DFT results

We ran PBEsol on HSE06 geometries on nitrogen on the oxygen site in α-alumina in R$\bar{3}$c (charge +2, spin 1/2, about C1 symmetry, nucleus: Al with 5 O at 1.75 to 2.08 Å and 1 N at 2.06 Å, 2.06 Å from the atom with the most spin) and found that its aluminum-27 nuclear quadrupole coupling eQV_zz/h is 5.63 MHz and its Voronoi atomic spin population ρ is 0.007 electrons. When carbon on the aluminum site in AlN (aluminum nitride) (charge +2, spin 1/2, about Cs symmetry, nucleus: Al with 4 N at 1.86 to 1.88 Å, 1.88 Å from the atom with the most spin, mean of 2 alike) is calculated with HSE06, the aluminum-27 nuclear quadrupole coupling eQV_zz/h is -3.68 MHz, the asymmetry parameter η is 0.65, the Voronoi atomic spin population ρ is 0.001 electrons, the atomic s spin population ρ$_{s}$ (PAW sphere) is -0.003 electrons, the N$_{p}$↑ − N$_{p}$↓ in the atom's PAW sphere is -0.005 electrons and the d-orbital spin population in the atom's PAW sphere is 0.005 electrons. We ran r2SCAN on HSE06 geometries on a native nitrogen interstitial next to aluminum on the gallium site in GaN (gallium nitride) (charge +1, spin 1, about Cs symmetry, nucleus: Al with 4 N at 1.85 to 1.90 Å, part of the defect, 2.69 Å from the atom with the most spin) and found that its aluminum-27 nuclear quadrupole coupling eQV_zz/h is 12.9 MHz and its Voronoi atomic spin population ρ is 0.036 electrons. When carbon at an interstitial site next to a substitutional aluminum impurity in Si (silicon) (charge 0, spin 1/2, about C2v symmetry, nucleus: Al with 1 C at 1.88 Å and 2 Si at 2.35 Å, part of the defect, 1.88 Å from the atom with the most spin) is calculated with PBEsol on HSE06 geometries, the aluminum-27 nuclear quadrupole coupling eQV_zz/h is 34.1 MHz and the Voronoi atomic spin population ρ is 0.010 electrons. We ran DD-PBE0 on HSE06 geometries on hydrogen at an interstitial site next to aluminum on the silicon site in sinoite (disilicon dinitride oxide) (charge -1, spin 1/2, about C1 symmetry, nucleus: Al with 1 O at 1.71 Å and 3 N at 1.83 to 1.84 Å, part of the defect, 3.29 Å from the atom with the most spin) (remark: this charge is never the stable one) and found that its aluminum-27 nuclear quadrupole coupling eQV_zz/h is 2.56 MHz and its Voronoi atomic spin population ρ is 0.000 electrons. We ran HSE06 on an oxygen vacancy next to aluminum on the zirconium site in HfZrO$_{4}$ (HZO) in Pc (polar orthorhombic phase, Hf and Zr in alternate (001) planes, charge +2, spin 1/2, on the O site with 2 Hf and 2 Zr at a mean 2.19 Å, about C1 symmetry, nucleus: Al with 6 O at 1.92 to 1.98 Å, part of the defect, 1.95 Å from the atom with the most spin) and found that its aluminum-27 nuclear quadrupole coupling eQV_zz/h is 3.52 MHz, its asymmetry parameter η is 0.55, its Voronoi atomic spin population ρ is -0.009 electrons, its atomic s spin population ρ$_{s}$ (PAW sphere) is -0.003 electrons, its N$_{p}$↑ − N$_{p}$↓ in the atom's PAW sphere is -0.004 electrons and its d-orbital spin population in the atom's PAW sphere is -0.001 electrons.